Compound  Space group  Method  Cohesive energy [eV per atom]
AuLa  Pnma  r²SCAN  4.57
L12 uranium trialuminide  -  r²SCAN  4.38